Compound & Symmetry & System & Functional & Remark & Formation energy [eV per atom] \\
\hline
La3PtTe2 & I4/mmm & - & HSE & doubtful: it includes the strain energy of another functional's geometry & -1.59 \\
Zr$_{6}$N$_{5}$ & C2/m, no. 12 & - & PET-MAD-S 1.6 (machine-learned potential) & - & -1.88 \\
ordered WSe$_{0.5}$Te$_{1.5}$ & Pmc2$_{1}$, no. 26 & - & rVV10 & - & -0.08 \\
Al$_{2}$GaTe$_{3}$ & C2/m, no. 12 & two-dimensional crystal, 1 layer & r²SCAN+rVV10 & doubtful: it includes the strain energy of another functional's geometry & -0.38 \\
CuPSe & Pnma, no. 62 & - & HSE & doubtful: it includes the strain energy of another functional's geometry & -0.21 \\
Ba2ScPd4Sb3 & P-4m2 & - & r²SCAN & - & -0.91 \\
Ag4GeSb3Te8 & R-3m & - & r²SCAN & - & -0.08 \\
BiSF & P6$_{3}$mc, no. 186 & - & GGA-PBEsol & - & -1.25 \\
Nb$_{5}$TiGe$_{3}$ & R3, no. 146 & - & PET-OMat-S (machine-learned potential) & - & -0.03 \\
Ti$_{3}$Te$_{2}$ & I4/mmm, no. 139 & two-dimensional crystal, 1 layer & HSE06+D3(BJ) & doubtful: it includes the strain energy of another functional's geometry & -0.46 \\
SnZrSSe$_{3}$ & Pm, no. 6 & - & MS0 & doubtful: it includes the strain energy of another functional's geometry & -0.90 \\
Pt$_{4}$NiCo$_{3}$ & I4/mmm, no. 139 & - & GGA-PBEsol & - & -0.08 \\